Calculated properties

the reaction Zr(N(CH3)2)2(Cp)* → Zr(N(CH3)2)2* + (Cp)* on Al-terminated D023-ZrAl3(110) by r2SCAN+rVV10//rev-vdW-DF2 (remark: this method puts whole depositions too far uphill) => ΔE of reaction with adsorbates at infinite separation 0.96 eV
reaction Ru(CH2CHCHCH2)(PhEt)* → Ru(CH2CHCHCH)(PhEt)* + H* on Ru(0001) precovered with 3.8 NH per nm², 1.59 nm² cell, PhEt: ethylbenzene by r2SCAN+rVV10//rev-vdW-DF2 (remark: the same calculation in rev-vdW-DF2 missed its lab check on clean surfaces' barriers; a bond is so stretched that an adsorbate may be little more than its pieces) => forward barrier E<sub>a</sub>,fwd, referenced to the adsorbed reactant 0.59 eV
an extra Be atom in porous organosilicate glass (SiCOH) with two methyl groups to three Si, charge +1, Fermi level at mid-gap, mean over cells' lowest sites by DD-PBE0 on r2SCAN geometries (remark: not checked against measurements; the glass is a bond-switching model) => solution energy relative to a free Be atom -2.34 eV
bixbyite indium oxide [Ia-3], substitutional zinc on the indium site, indium site with C2 site symmetry, charge +3, 2 unpaired electrons by HSE06 (remark: rough, as an atom is too loosely held to be harmonic) => Zn–O stretching force constant for the 2 nearest O neighbors 7.6 eV/Å², Zn–O bond-stretching force constant k (3rd–4th closest O atoms) 5.0 eV/Å², radial spring constant between zinc and the 5th to 6th closest oxygen atoms 0.6 eV/Å²